{"formula": "BaGe2As2", "sg": "P42mc, #105", "case": "temperature: 900, bands: hse06, carriers: holes, doping: 19", "xc": "strained cells' stresses (r²SCAN)", "longitudinal modulus, as AMSET was given it [GPa]": 91}
{"formula": "Ge2SeS", "sg": "Pmc21, #26", "case": "temperature: 600, carriers: holes, doping: 19", "xc": "strained cells' stresses (r²SCAN+rVV10)", "longitudinal modulus, as AMSET was given it [GPa]": 59}
{"formula": "InMg2AgSe4", "sg": "Cm, #8", "xc": "strained cells' stresses (r²SCAN+rVV10)", "longitudinal modulus, as AMSET was given it [GPa]": 66}
{"formula": "Pb3(AsO4)2", "sg": "P21/c", "case": "temperature: 900, bands: hse06, carriers: electrons, doping: 19", "xc": "strained cells' stresses (r²SCAN)", "longitudinal modulus, as AMSET was given it [GPa]": 82}